Computed values

Task: estimate the r²SCAN result for SrPtAs in #187.
Answer: mean net atomic charge of Sr from Bader analysis 1.46 e, mean net atomic charge of Pt from Bader analysis -0.95 e and mean net atomic charge of As from Bader analysis -0.51 e

Q: What does r²SCAN+rVV10 give for C5H8N6OS2 in P-1?
A: The mean net atomic charge of C from Bader analysis is 0.90 e, the mean net atomic charge of H from Bader analysis is 0.32 e, the mean net atomic charge of O from Bader analysis is -1.24 e, the mean net atomic charge of N from Bader analysis is -1.18 e and the mean net atomic charge of S from Bader analysis is 0.62 e.

Task: estimate the r²SCAN result for Zr<sub>3</sub>Mo<sub>4</sub> in #139.
Answer: mean net atomic charge of Zr from Bader analysis 0.80 e and mean net atomic charge of Mo from Bader analysis -0.59 e

Task: estimate the r²SCAN result for La3Ru4Sn13 in Pm-3n.
Answer: mean net atomic charge of La from Bader analysis 1.49 e, mean net atomic charge of Ru from Bader analysis -0.95 e and mean net atomic charge of Sn from Bader analysis -0.05 e

Q: What does r²SCAN give for chi-phase Sc<sub>5</sub>Re<sub>24</sub>?
A: The mean net atomic charge of Sc from Bader analysis is 1.57 e and the mean net atomic charge of Re from Bader analysis is -0.33 e.

Q: What does r²SCAN give for Y5Si4 in P21/c?
A: The mean net atomic charge of Y from Bader analysis is 1.56 e and the mean net atomic charge of Si from Bader analysis is -1.95 e.

Q: What does r²SCAN+rVV10 give for NiCo<sub>2</sub>Se<sub>6</sub> in #12?
A: The mean net atomic charge of Ni from Bader analysis is 0.47 e, the mean net atomic charge of Co from Bader analysis is 0.54 e and the mean net atomic charge of Se from Bader analysis is -0.26 e.

Q: What does r²SCAN give for ScTiAs in #139?
A: The mean net atomic charge of Sc from Bader analysis is 1.45 e, the mean net atomic charge of Ti from Bader analysis is 0.63 e and the mean net atomic charge of As from Bader analysis is -2.08 e.

Q: What does r²SCAN give for Ca3BCNCl2 in Pnma?
A: The mean net atomic charge of Ca from Bader analysis is 1.52 e, the mean net atomic charge of B from Bader analysis is 1.87 e, the mean net atomic charge of C from Bader analysis is -2.56 e, the mean net atomic charge of N from Bader analysis is -2.17 e and the mean net atomic charge of Cl from Bader analysis is -0.85 e.

Q: What does r²SCAN+rVV10 give for Pb<sub>3</sub>Sn<sub>2</sub>GeTe<sub>6</sub> in #12?
A: The mean net atomic charge of Pb from Bader analysis is 0.72 e, the mean net atomic charge of Sn from Bader analysis is 0.72 e, the mean net atomic charge of Ge from Bader analysis is 0.50 e and the mean net atomic charge of Te from Bader analysis is -0.68 e.

Q: What does r²SCAN give for BaPdZnAl in R3m?
A: The mean net atomic charge of Ba from Bader analysis is 1.18 e, the mean net atomic charge of Pd from Bader analysis is -1.87 e, the mean net atomic charge of Zn from Bader analysis is -0.32 e and the mean net atomic charge of Al from Bader analysis is 1.01 e.

Q: What does r²SCAN give for Fe<sub>3</sub>Ir<sub>2</sub>Pt in #123?
A: The mean net atomic charge of Fe from Bader analysis is 0.80 e, the mean net atomic charge of Ir from Bader analysis is -0.80 e and the mean net atomic charge of Pt from Bader analysis is -0.79 e.

Q: What does r²SCAN give for WFe<sub>2</sub>B in #63?
A: The mean net atomic charge of W from Bader analysis is 0.67 e, the mean net atomic charge of Fe from Bader analysis is 0.12 e and the mean net atomic charge of B from Bader analysis is -0.90 e.

Task: estimate the r²SCAN result for MgPd<sub>2</sub> in #12.
Answer: mean net atomic charge of Mg from Bader analysis 1.60 e and mean net atomic charge of Pd from Bader analysis -0.80 e

Task: estimate the r²SCAN result for Ti<sub>11</sub>Sb<sub>5</sub> in #97.
Answer: mean net atomic charge of Ti from Bader analysis 0.79 e and mean net atomic charge of Sb from Bader analysis -1.74 e

Q: What does r²SCAN+rVV10 give for KBBr<sub>4</sub> in #31?
A: The mean net atomic charge of K from Bader analysis is 0.87 e, the mean net atomic charge of B from Bader analysis is 1.52 e and the mean net atomic charge of Br from Bader analysis is -0.60 e.

Q: What does r²SCAN+U give for CaMo<sub>2</sub>O<sub>4</sub> in #63?
A: The mean net atomic charge of Ca from Bader analysis is 1.57 e, the mean net atomic charge of Mo from Bader analysis is 1.91 e and the mean net atomic charge of O from Bader analysis is -1.35 e.

Q: What does r²SCAN give for Pr<sub>2</sub>Ti<sub>3</sub>O<sub>8</sub>Cl<sub>2</sub> in #60?
A: The mean net atomic charge of Pr from Bader analysis is 2.26 e, the mean net atomic charge of Ti from Bader analysis is 2.31 e, the mean net atomic charge of O from Bader analysis is -1.24 e and the mean net atomic charge of Cl from Bader analysis is -0.76 e.

Q: What does r²SCAN give for Ti<sub>4</sub>Pd<sub>5</sub>Zn in #123?
A: The mean net atomic charge of Ti from Bader analysis is 1.28 e, the mean net atomic charge of Pd from Bader analysis is -1.10 e and the mean net atomic charge of Zn from Bader analysis is 0.40 e.

Task: estimate the r²SCAN result for ordered W<sub>0.2</sub>Mo<sub>0.8</sub> in #87.
Answer: mean net atomic charge of W from Bader analysis -0.14 e and mean net atomic charge of Mo from Bader analysis 0.03 e

Task: estimate the r²SCAN result for Sc<sub>8</sub>Ge<sub>3</sub>AsTe<sub>4</sub> in #166.
Answer: mean net atomic charge of Sc from Bader analysis 1.61 e, mean net atomic charge of Ge from Bader analysis -1.94 e, mean net atomic charge of As from Bader analysis -1.80 e and mean net atomic charge of Te from Bader analysis -1.32 e

Q: What does r²SCAN+rVV10 give for C<sub>18</sub>H<sub>12</sub>N<sub>4</sub> in #2?
A: The mean net atomic charge of C from Bader analysis is 0.24 e, the mean net atomic charge of H from Bader analysis is 0.07 e and the mean net atomic charge of N from Bader analysis is -1.27 e.

Task: estimate the r²SCAN result for WCr<sub>2</sub>Rh<sub>9</sub> in #160.
Answer: mean net atomic charge of W from Bader analysis 1.10 e, mean net atomic charge of Cr from Bader analysis 1.02 e and mean net atomic charge of Rh from Bader analysis -0.35 e

Task: estimate the r²SCAN result for MoRhPd<sub>2</sub> in #160.
Answer: mean net atomic charge of Mo from Bader analysis 0.59 e, mean net atomic charge of Rh from Bader analysis -0.25 e and mean net atomic charge of Pd from Bader analysis -0.17 e